Formula; Symmetry; System; Method; Remark; Result; experimental value
AlNiMn; P6₃/mmc; -; SevenNet-l3i5 (machine-learned potential); -; "G_VRH 60.73 GPa; polycrystalline Young's modulus (Hill) 159.3 GPa; elastic modulus C11 302.6 GPa; elastic modulus C12 153.3 GPa; elastic modulus C13 62.49 GPa; elastic modulus C33 182.4 GPa"; -
Zn₂CdSe₃; Imm2; -; PBE0@PBE; -; calculated lowest direct bandgap 2.404 eV; -
rutile tungsten(IV) oxide; -; (001) surface plane, film 9.3 angstroms in thickness; PBEsol; -; density of states within about 0.2 eV of the Fermi energy 0.313 states/eV per atom; -
WTaGe₂Si₂; Amm2; -; PET-MAD-S 1.6 (machine-learned potential); without LO-TO splitting; maximum zone-center phonon frequency (no LO-TO splitting) 332 cm-1; -
SbGaSe₂S; -; nanosheet; PBE+D3(BJ); -; calculated energy gap 0.7 eV; -
AlIn₃B₂N₆; P31m; -; PBE; doubtful; "one-third of the trace of the high-frequency dielectric tensor 7.948; static refractive index n(0) averaged over directions 2.819"; -
Sb4SeTe5; C2/m; -; PET-OMat-S (machine-learned potential); doubtful: it relaxed to a cell whose proportions differ from the given one's by over 8%; "G_VRH 11.47 GPa; polycrystalline Young's modulus (Hill) 28.05 GPa; Voigt-Reuss-Hill Poisson ratio ν_VRH 0.223; vL (polycrystal) 2.375 km s⁻¹; aggregate shear-wave velocity VS 1.418 km s⁻¹; elastic-constant Debye temperature TD 142.8 K"; -
Sn₂Zr₂S₇Se; Cm; neutral missing S atom (site 3 of 5), 24-site supercell, all Δμ = 0 relative to the elemental phases; r²SCAN+D3(BJ)-ATM; -; defect formation energy 1.8 eV; -
ordered MgS₀.₅Se₀.₅; P3m1; (112̄0) surface plane, film 8.3 angstroms in thickness; PBE; -; E_vac − E_CBM 3.3 eV; -
hexagonal zinc telluride; P6₃mc; (112̄0) surface plane, film 6.4 angstroms in thickness; PBE; doubtful: it includes the strain energy of another functional's geometry; specific surface energy 0.2 J m-2; ZnTe (F-43m): surface energy = 0.56 J/m² ((110) face, fracture energy, fracture experiments)
ordered In₀.₅Ga₀.₅S; R3m; nanosheet, 2-layer slab; LDA; -; cleavage energy Ecl 0.2 J m-2; -
ZnSnSe₂; R3m; nanosheet, 1L; PBE+D3(BJ); -; direction-averaged hole mass mh (harmonic mean) 0.233 mₑ; -
MgZn4S5; Imm2; -; PBEsol; -; cell volume per atom 20 Å^3/atom; -
diantimony triselenide; Pnma; nanosheet, 1L; LDA; -; average electron effective mass 0.14 mₑ; -
RuB2; Pmmn; (100) surface, 10.0 Å film; PBEsol; -; density of states within about 0.2 eV of the Fermi energy 0.281 states/eV per atom; -
bcc elemental iron; -; (110) surface plane, film 7.9 angstroms in thickness; PBE; -; net spin moment 2.3 μB/atom; -
Cd₄SSeTe₂; Cm; (010) surface plane, film 4.4 angstroms in thickness; PBE; doubtful: it includes the strain energy of another functional's geometry; specific surface energy 0.2 J m-2; -
AlCuNi; P3m1; -; PBEsol; -; density of states within about 0.2 eV of the Fermi energy 0.457 states/eV per atom; -
NbTa₂N₃; P6̄2c; (101̄0) surface plane, film 13.5 angstroms in thickness; PBEsol; -; calculated energy gap 0.0 eV; -
niobium digermanide; P6₂22; -; PBEsol; -; density of states within about 0.4 eV of the Fermi energy 0.357 states/eV per atom; -
AlTiC₂; R3̄m; (101̄0) surface plane, film 5.3 angstroms in thickness; PET-OMAD-S (machine-learned potential); -; specific surface energy 2.4 J m-2; -
Ni₃Pd; -; (110)-oriented slab, approx. thickness: 8 Å, orientation: {111} (parent cubic basis), substitution: In for outermost Pd; PBEsol; -; "density of states within about 0.2 eV of the Fermi energy 1.501 states/eV per atom; spin polarisation near the Fermi level -65.53 %; max. atomic spin moment ms 0.624 μB"; -
Si₃C; -; (112̄0)-oriented slab, ≈8 Å thick, Si → Sn substitution at the outermost Si sites; PBEsol; -; "mean nearest-neighbour distance 2.021 Å; thickness d from the bottommost to the topmost atom 8.708 Å; distance from a substituted site to the nearest host atom in the film 2.655 Å"; -
SnPb₄Te₂S₃; C2/m; -; PBEsol; -; cell volume per atom 28 Å^3/atom; -